| Formula | Symmetry | Case | Method | Remark | Result |
|---|---|---|---|---|---|
| MgHgO2 | R-3m | - | HSEsol | - | calculated electronic band gap 3.1 eV |
| NaAuGe | Pnma | - | r²SCAN | - | net magnetic moment μ 0.0 μ_B/atom |
| HfTi2N3 | P-3m1 | double counting: following, bands: r2scan, kelvin: 600, wavelength: 5000 | r²SCAN+DMFT at 600 K with no U on the anions, paramagnetic, from the conductivity under 0.5 eV | - | plasma energy ħω_p from σ_1(ω) below 0.5 eV in dynamical mean-field theory 7.11 eV |
| dolomite-type BaTi(BO3)2 | R-3 | - | r²SCAN | - | E_f -3.1 eV per atom |
| Cu3ScSe3 | R-3 | - | HSE06, of the electrons alone, at long wavelengths | - | birefringence 0.210; index of refraction (n) 3.063 |
| GaVO4 | P2/c | - | r²SCAN | - | net magnetic moment μ 0.0 μ_B/atom |
| Sc4SbS2 | Cmcm | - | r²SCAN+rVV10 | - | hyperbolic window width ΔE 0.00 eV; C* value in CIELAB colour space 12; CIE L* 72; colour coordinate a* -1; CIELAB yellow-blue coordinate b* 12; plasma energy (minimum over polarisation directions) 1.82 eV |
| InAlSb2 | P-4m2 | - | an independent-particle absorption spectrum (r²SCAN+rVV10, shifted to HSE06's gap) | - | calculated absorption onset relative to the band gap 0.10 eV; optical anisotropy Δn (589 nm) 0.048; refractive index n (λ = 589 nm) 4.37 |
| Li2TiTeO6 | Pnn2 | - | the Bethe-Salpeter equation (on r²SCAN's bands) | - | BSE binding energy of the lowest singlet exciton 0.848 eV; ΔE_ST 120.2 meV; energy of the first non-dark singlet exciton relative to the lowest singlet 0.000 meV |
| LiCaGaN2 | P2_1/c | - | r²SCANh | - | static k value 14 |
| VS2 | P-6m2 | - | r²SCAN+rVV10 | the magnetic order is undecided | net magnetic moment μ 0.0 μ_B/atom |
| TiGeSb | P4/nmm | - | r²SCAN | - | density 7.09 g/cm³; signed distance to the hull of all other phases (positive above) -3 meV atom⁻¹; N(E_F) 0.41 per eV per atom |